According to PET-OMat-S (machine-learned potential), Si3C2Ge (P63mc) has a mean atomic volume of 13 Å^3/atom.